## rutile SnO2 (P42/mnm), calcium substituting for tin (Ca_Sn), charge -1, spin 1/2, about Cs symmetry
PBEsol on HSE06 geometries results
N↑ − N↓ summed over all Ca atoms: 0.00 electrons
N↑ − N↓ summed over all O atoms: 1.03 electrons
N↑ − N↓ summed over all Sn atoms: -0.03 electrons

## alpha-Al2O3 (R-3c), gallium–nitrogen complex (Ga_Al–N_O), charge +3, C1 symmetry, local vibrational mode: the only one
PBEsol at r2SCAN's lattice results
remark: its lab check passed, but had no case like this; may lie within the host's longitudinal optical band
ν_harm: 887 cm^-1

## gas-phase reaction Rh(hfac)(CO)2 + AlCl3 → RhCl(CO)2 + Al(hfac)Cl2, hfac: hexafluoroacetylacetonate
PBE0-D3(BJ)//ωB97X-D3(BJ) results
remark: not checked against measurements
TS enthalpy at 298 K relative to separated reactants (singlet pathway, step 2 of 2): -85.6 kJ/mol

## InMe3 adsorbed on bare 4H-SiC(11-20), coverage 0.93 per nm², reacted: split into InCH3 (on C and Si), CH3 (on Si) and CH3 (on C), 2 In-C bonds opened
rev-vdW-DF2//r2SCAN+rVV10 results
remark: the same calculation in r2SCAN+rVV10 missed its lab check; other products may be lower
ΔE_ads, reactive, from the gas phase (exothermic < 0): -5.07 eV

## polar orthorhombic (Pca21) Hf0.5Zr0.5O2 with Ce on 12.5% of the cation sites, clamped to the polar phase's (111) plane at -2% biaxial strain, in its own lowest orientation, one quasi-random Hf14Zr14Ce4O64 cell
r2SCAN+rVV10 results
remark: not checked against measurements
energy relative to the polar orthorhombic Pca2_1 film: -0.3 meV per formula unit

## 2H-MoTe2, nitrogen interstitial (N_i)
G₀W₀@r2SCAN + r2SCAN+rVV10 relaxation energies results
remark: a lower state may be missing; not converged with the cell's size; not checked against measurements
(0/+1) donor level above the valence band: 0.49 eV

## diamond cubic Si (Fd-3m), As on Si's site next to Pt on Si's site, net spin 0 μB at charge +1 and 1 μB at charge 0
DD-r2SCAN results
(0/+1) donor level above the valence band: 0.56 eV
(0/+1) donor level below the conduction band: 0.58 eV

## AlSb (F-43m) at a substitutional Mg doping level of 2.7×10²⁰ cm⁻³ (Al-site dopant fraction x = 1.56%), periodic array of neutral dopants, at the undoped r2SCAN+rVV10 lattice, no spin-orbit coupling
TASK on r2SCAN geometries results
remark: the same calculation in HSE06 missed its lab check
hole optical mass: 0.418 mₑ
Drude plasma frequency: 0.940 eV

## Co2Si (Pnma), cobalt atoms randomly occupying silicon lattice sites, 3.1 per 100 lattice sites, or 9% of the Si sites, begun with parallel moments, atoms at rest, averaged over directions
LDA + Kubo-Greenwood on PBEsol geometries results
remark: may be somewhat high, as the method gives the perfect crystal a resistivity too; unreliable and perhaps mostly an artifact, as the method gives even the perfect crystal a sizable resistivity; the host has few or slow carriers, so it may be off severalfold; functionals differ widely on it; any ferromagnetism of this host is weak, and may not be real
ρ0↑ (↑ = spin parallel to the starting moments): 160 μΩ cm
spin-down residual resistivity (spin antiparallel to the initial moments): 320 μΩ cm

## hydroxylated m-ZrO2(-111) at a bridging OH coverage of 4.5 nm⁻², surface Zr atom (bonded to 6 O, and to Br of the adsorbate; 1.6 Å below the adsorbate-free surface's top heavy atom) beside intact adsorbed HBr, coverage 0.75 per nm²
HSE06 ΔSCF on r2SCAN+rVV10 geometries results
remark: its lab check passed, but had no case like this; its calibration, in a metal, may not carry over; at best metastable, as a reacted form is lower; less sure for a transition metal in a compound
Zr 3d5/2 binding energy (referenced to the vacuum level of the adsorbate-free surface, calibrated to one measured line): 185.90 eV

## Hf at the Mo(110)/TiN(111) coincidence interface with N-terminated TiN, substituting on the most open Mo site, one solute atom per 0.98 nm², matched at 14:13 surface cells, rotated by 0.8°, TiN strained by 0.2% and -2.7%
r²SCAN results
remark: not checked against measurements; an idealized interface, with no sites tried inside the TiN
ΔE_seg (bulk Mo substitutional reference, negative = exothermic segregation): -0.07 eV

## beta-Ga2O3 (C2/m), interstitial As, charge +5, no free-carrier scattering, averaged over directions
HSE06 (partly with r2SCAN force constants) + T-matrix and Boltzmann transport results
remark: the same calculation in r2SCAN missed its lab check on dopants that give free carriers; the defect's scattering is probably a little low
critical defect concentration for a 10% drop in κL at 300 K: 1.3e+19 cm^-3
critical defect concentration for a 50% drop in κL at 300 K: 2.1e+20 cm^-3